First-principles data

monoclinic HfO2 (P21/c), Au on Hf's site, charge -2, spin 1/2, about C1 symmetry, nucleus: Hf with 7 O at 2.05 to 2.29 Å, 3.04 Å from the atom with the most spin; r2SCAN on HSE06 geometries (remark: hardly checked against measurements for such a metal; the isotropic part lacks core polarization); ¹⁷⁷Hf isotropic hyperfine parameter a_iso -5.92 MHz; b(¹⁷⁷Hf) in A∥ = a + 2b -0.24 MHz